| Crystal | Symmetry | System | Method | Remark | Result |
|---|---|---|---|---|---|
| Mg-Nb-Zn compound MgNbZn₂ | No. 123 | - | HSE06 | doubtful: it includes the strain energy of another functional's geometry | E_form -0.1 eV per atom |
| Ca-Mg-Rh compound Ca₈Mg₂Rh | - | (001) thin film, about 13 Å thick (on the ordered crystal's own axes), with Ba for the outermost Ca | HSE06 | - | density of states within about 0.2 eV of the Fermi energy 0.788 states/eV per atom |
| Zr3Zn4In2 | C2/m | - | OFR2 | doubtful: it includes the strain energy of another functional's geometry | E_form -0.3 eV per atom |
| Sr-Cu-Ga-Sn compound Sr₂Cu₄GaSn₃ | No. 115 | neutral point defect V_Sn (4-fold site), 30-atom cell, from the pure elements | GGA-PBEsol | doubtful | formation energy E_f 1.9 eV |
| Ta3W | P4/mmm | Mo substituting for W, 1 in 8 | HSE06 | - | substitutional energy -0.2 eV |
| CsYSnCl6 | P312 | (11-20) surface, 10.8 Å film | HSE06 | - | electron affinity χ 2.3 eV |
| In₃P₂As | No. 9 | - | r²SCAN | - | electron effective mass 0.05 m_0 |
| Sr-Ca-Mg compound SrCa₄Mg | No. 123 | (101) surface, 11.6 Å film | GGA-PBEsol | - | electron work function 2.8 eV |
| YPdTl | P31m | In substituting for Tl, 1 in 9 | r²SCAN | - | density of states within about 0.4 eV of the Fermi energy 0.582 states/eV per atom |
| Rb2NiCl5 | I4mm | (100) surface, 10.5 Å film | LDA | - | largest on-site spin moment 0.644 μ_B |
| ZrCuSiAs-type LaZnAsO | No. 129 | point defect Cd_Zn, 1 in 8 | r²SCAN | - | substitutional energy 0.4 eV |
| CdZnTe2 | R3m | In substituting for Zn, 1 in 7 | HSE06 | doubtful: the moment doesn't fit the electron count, so bands are partly filled on this k-mesh | calculated width of the largest electronic gap close to EF 1.031 eV; calculated energy gap between occupied and unoccupied states 0.000 eV; total spin moment per cell 0.750 μ_B; largest on-site spin moment 0.193 μ_B |
| In2F3 | C2/m | (010) surface, 4.3 Å film | GGA-PBEsol | - | ionization potential 5.7 eV |
| Mn-Pd-Zn compound MnPd₄Zn₃ | No. 47 | - | r2SCAN+rVV10 | - | E_form -0.6 eV per atom |
| V-Sn compound V₈Sn | No. 139 | (101) surface, 5.8 Å film | HSE06 | - | electron work function 3.7 eV |
| barium scandium copper telluride (BaScCuTe₃) | No. 63 | point defect Na_Ba, 1 in 6 | WC | - | calculated width of the largest electronic gap close to EF 0.287 eV; calculated energy gap between occupied and unoccupied states 0.000 eV |